Simulation summary

| compound | symmetry | system | method | remark | result |
|---|---|---|---|---|---|
| antipolar o-Hf0.5Zr0.5O2 (Pbca) with 6.25% La cation substitution compensated by 1.56% vacancies on the O sublattice | - | on a (001) polar-phase template at -3% epitaxial strain, in its own energetically favored orientation, one Hf15Zr15La2O63 quasirandom configuration | r2SCAN+rVV10 | not checked against measurements | shortest edge of the pseudocubic cell 4.914 Å; middle edge of the pseudocubic cell 5.123 Å; longest edge of the pseudocubic cell 5.318 Å |
| Ir | Fm-3m, #225 | sheared along [100] on (001), cell otherwise free to relax | DFT-r2SCAN | - | true shear stress (at 1.4% shear strain) 3.88 GPa; true shear stress (at 3.5% shear strain) 9.55 GPa; true shear stress (at 7% shear strain) 18.1 GPa; true shear stress (at 10.5% shear strain) 24.7 GPa |
| isolated neutral K–Mn diatomic system | - | unrestricted formalism, lowest electronic state obtained | scalar-relativistic MP2 | unlike r2SCAN's | net number of unpaired spins (2.8 Å apart) 6; net number of unpaired spins (3 Å apart) 6 |
| LiSn | P2/m, #10 | r2SCAN-relaxed structure, b < a < c | DFT-HSE06 | - | product ρλ of resistivity and mean free path (constant mean free path, from the conductivity's mean over directions) 13.5 ×10⁻¹⁶ Ω m² |
| Cu | Fm-3m, #225 | constant hydrostatic P = 4 GPa, tension ∥ [100], other σ_ij relaxed, σ and ε referenced to the state under P alone | DFT-r2SCAN | past the first instability in r2SCAN | volume change (at 25% tensile strain) 11.1 %; volume change (at 27.5% tensile strain) 12.8 %; volume change (at 30% tensile strain) 14.5 %; volume change (at 32.5% tensile strain) 16.2 %; volume change (at 35% tensile strain) 18.1 %; volume change (at 37.5% tensile strain) 19.9 % |
| third transition state in the aqueous cleavage of the Si-O bond of Si(OH)3-OSiH3 (a cluster model of SiO2) by HF with H3O⁺ | - | 3 further explicit waters, etchant at 1 mol/L, its parts already together, associative path; at this point: Si-O breaks | B3LYP-D4/C-PCM | - | Si-O distance (bond to the leaving group) 2.279 Å; magnitude of the imaginary frequency 139 cm-1 |
| amorphous TiO2 film surface with an areal OH density of 4.1/nm² | - | reaction [C4H10O3P]H* + Hf(NMe2)4 → [C4H10O3P]Hf(NMe2)3* + HNMe2 (Hf(NMe2)4 = tetrakis(dimethylamido)hafnium) at a full inhibitor layer of butylphosphonic acid (bound by BuPO3H2 + OH* → PC4H10O3* + H2O; 3.4 per nm²), surface cell area 1.46 nm² | optB88-vdW//r2SCAN+rVV10 | not checked against measurements; one patch of a glass that a learned potential made | reaction energy (from the separated reactants to the adsorbed products) -2.27 eV |
| wurtzite Al0.67Sc0.33N with Mg on 2.08% of the cation sites and O on 2.08% of the anion sites | - | stress-free, one quasi-random Al31Sc16MgN47O cell | DFT-PBEsol | the same calculation in r2SCAN+rVV10 missed its lab check | electromechanical coupling kt² 26.8 % |
| Al_Hf substitutional defect in the TiN(001)/m-HfO2(010)/TiN(001) heterostructure | - | 5.7 angstrom from the electrode's outer atomic plane at interface no. 1, inside monoclinic HfO2, bonding partners 6 O, 9.4×10¹³ per square centimetre | DFT-HSE06 | one site in one model; includes another atom's leaving its site; includes a wider rearrangement of the stack; a hybrid's energy for a metal is a doubtful reference; not checked against measurements | formation energy at the electrode's Fermi level (against fcc Al and hcp Hf) 0.14 eV |
| near-interface W_In plus H in an a-HfO2/a-In3GaZn2O8 stack | - | within non-crystalline In3GaZn2O8, 3.0 Å from interface no. 1 | HISS | one site in one model; shallow levels aren't counted; the passivant doesn't stay bonded at the defect | stable charge with the Fermi level at the VBM of amorphous In3GaZn2O8 4 e; stable charge with the Fermi level at the CBM of amorphous In3GaZn2O8 1 e |
| am-InGaZnO4 with a surface OH concentration of 6.9 per nm² | - | surface O atom (bonded to In, and to Hf of the adsorbate; 0.2 Å above the adsorbate-free surface's top heavy atom) beside the adsorbed product of the step O-H* + O-HfCl3* → (O)2HfCl2* + HCl (earlier: HfCl4 binds at O-H and loses Cl as HCl), adsorbed at a surface density of 0.86 × 10¹⁴ per cm² | PBEsol ΔSCF on r2SCAN+rVV10 geometries | its lab check passed, but had no case like this; one small patch, and a learned potential made the glass; the surface is metastable, as it has a lower form; the product may have lower forms | core-level O 1s binding energy (from the vacuum level of the adsorbate-free surface, calibrated to one measured line) 534.70 eV; core-level O 1s binding-energy shift (relative to the substrate's own line) 0.06 eV |
| SiOCH model surface of methylated a-SiO2 (2.8 Si-CH3/nm², 1.4 OH/nm²) | - | inhibitor layer of trimethoxy(phenyl)silane (bound by SiPh(OMe)3 + H* → SiC8H11O2* + CH4O), surface cell area 1.45 nm² | ωB97M-V//r2SCAN+rVV10 | r2SCAN+rVV10 missed its lab check on layers' densities and losses; another form might fill its gaps; one patch of a glass that a learned potential made; the slab may have a lower form; this layer may not form | saturation coverage (until sites run out or further molecules gain over 0.5 eV less than the first) 0.7 molecules per nm² |